Simulation summary

Crystal; Space group; System; Method; Remark; E_surf [J/m²]
MgCdZnTe₃; Cm; (010) slab, 8.9 Å thick film; r2SCAN; -; 0.30
Ta₂Mn₃Si; P6₃/mmc; (10-10) slab, 4.2 Å thick film; r2SCAN; doubtful; 2.94